Hf7SiO16 (P1)
functional: derived from DFT (r2SCAN)
band gap of the r2SCAN starting point for G0W0: 4.97 eV

K2AgO(NO3) (Pca2_1, #29), start: r²SCAN
functional: derived from DFT (r2SCAN)
band gap of the r2SCAN starting point for G0W0: 1.00 eV

YbBeCl4 (Pnna), start: r²SCAN
functional: derived from DFT (r2SCAN)
band gap of the r2SCAN starting point for G0W0: 1.87 eV

barium metasilicate (P2_12_12_1, #19)
functional: derived from DFT (r2SCAN)
band gap of the r2SCAN starting point for G0W0: 5.36 eV

Cs4Ag2VPS8 (C2), start: r²SCAN
functional: derived from DFT (r2SCAN)
band gap of the r2SCAN starting point for G0W0: 1.69 eV

K10MgSc8GeS20 (P2/m, #10), start: r²SCAN
functional: derived from DFT (r2SCAN)
band gap of the r2SCAN starting point for G0W0: 0.98 eV

TiTcO4 (I4_1md, #109), start: r²SCAN
functional: DFT (r2SCAN)
band gap of the r2SCAN starting point for G0W0: 0.49 eV

AcS2 (P21/c)
functional: derived from DFT (r2SCAN)
band gap of the r2SCAN starting point for G0W0: 1.33 eV

Y2CuMnO5 (Pmn2_1, #31), start: r²SCAN
functional: DFT (r2SCAN)
band gap of the r2SCAN starting point for G0W0: 0.92 eV

CaV2TcO8 (C2/m, #12), start: r²SCAN
functional: DFT (r2SCAN)
band gap of the r2SCAN starting point for G0W0: 1.60 eV

Li6Al3TaF20 (Cmm2, #35)
functional: derived from DFT (r2SCAN)
band gap of the r2SCAN starting point for G0W0: 2.48 eV

K8SrCaW4ReO20(AsO4) (P1), start: r²SCAN
functional: derived from DFT (r2SCAN)
band gap of the r2SCAN starting point for G0W0: 2.83 eV

trirutile-type nickel(II) antimonate, start: r²SCAN
functional: DFT (r2SCAN)
band gap of the r2SCAN starting point for G0W0: 1.14 eV

BaS3O9 (Imm2, #44)
functional: derived from DFT (r2SCAN)
band gap of the r2SCAN starting point for G0W0: 2.60 eV

nitrate of soda (P4_332, #212)
functional: derived from DFT (r2SCAN)
band gap of the r2SCAN starting point for G0W0: 4.40 eV

rutile GeO2 (P42/mnm)
functional: derived from DFT (r2SCAN)
band gap of the r2SCAN starting point for G0W0: 2.59 eV

dilithium cuprate (Immm, #71), start: r²SCAN
functional: DFT (r2SCAN)
band gap of the r2SCAN starting point for G0W0: 1.31 eV

Cs8Pb3Sn2S4 (P1, #1), start: r²SCAN
functional: derived from DFT (r2SCAN)
band gap of the r2SCAN starting point for G0W0: 1.06 eV

Rb8PbGe3S12 (Cm), start: r²SCAN
functional: derived from DFT (r2SCAN)
band gap of the r2SCAN starting point for G0W0: 1.85 eV

RbLi(NO3)2 (I-42d)
functional: derived from DFT (r2SCAN)
band gap of the r2SCAN starting point for G0W0: 3.88 eV

Ti2GeO6 (Ibam, #72)
functional: derived from DFT (r2SCAN)
band gap of the r2SCAN starting point for G0W0: 4.43 eV

wolframite-type iron(II) tungstate, start: r²SCAN
functional: DFT (r2SCAN)
band gap of the r2SCAN starting point for G0W0: 0.53 eV

Li5Cd4Al2VS12 (P2, #3), start: r²SCAN
functional: derived from DFT (r2SCAN)
band gap of the r2SCAN starting point for G0W0: 1.00 eV